First-principles data

[SevenNet-l3i5 (machine-learned potential)] CoCu5Sn6 in R-3, -1.5% biaxial strain in the (0001) plane: volume = 18.5 Å³ per atom
[HSE06] marcasite-type iron diselenide in Pnnm: calculated minimum direct band gap = 2.090 eV
[PBE0@PBE] ZrPb2O6 in C222, at 1.5 GPa: calculated minimum direct band gap = 4.094 eV
[PBE] Sc5In2N7 in I4/mmm, +2% biaxial strain in the (110) plane: volume = 12.3 Å³ per atom
[revPBE] SnSrHf2O6 in P4/mmm: calculated minimum direct band gap = 3.058 eV
[PBE+D3(BJ)] Li3LaBi2 in P-3m1, -1% (0001) biaxial strain: strain energy per atom = 1.268 meV atom⁻¹, average in-plane stress (tensile positive) = -1.075 GPa
[r²SCAN+D3(BJ)] TaMoS3Se in P3m1, -0.5% (0001) biaxial strain: cell length a = 3.265 Å, c lattice constant = 12.43 Å, D_calc = 6.543 g/cc, mean nearest-neighbour distance = 2.451 Å, minimum first-shell coordination distance d_min of S = 2.411 Å, maximum distance from S to its first-shell neighbors = 2.455 Å
[revTPSS] CdZnTe2 in R3m: volume = 31.7 Å³ per atom
[PBEsol] ReMoSe3S, freestanding sheet (remark: doubtful): work function Φ = 4.41 eV
[PBE] Ta7Nb in Im-3m: K0 = 192 GPa
[PBE] La2NiZnS6 in R-3: cell length a = 6.918 Å, c lattice constant = 14.48 Å, D_calc = 4.932 g/cc, mean nearest-neighbour distance = 2.447 Å, minimum first-shell coordination distance d_min of La = 2.873 Å, maximum distance from La to its first-shell neighbors = 3.659 Å
[revPBE] NiCo2S4 (nickel cobalt sulfide) in C2/m: lowest optical phonon frequency at Γ (imaginary shown as negative) = 127.2 cm^-1
[PBE+D3(BJ)] WVS2Se2 in P3m1: DOS within ~0.2 eV of EF = 0.292 states/eV per atom, spin polarization around the Fermi energy = -36.60 %, maximum atom-resolved spin moment = 0.733 μB
[HSE06@PBE] Sb2AlGaN4 in Pm: calculated minimum direct band gap = 1.322 eV
[HSE06@PBE] GeSiN2O in Cm, -1.5% (001) biaxial strain: calculated minimum direct band gap = 5.133 eV
[PBE] CsCl-type thallium chloride: calculated minimum direct band gap = 1.927 eV [lab value: smallest direct gap 3.41 eV (CsCl structure, 4.2 K, X6+ to X6-)]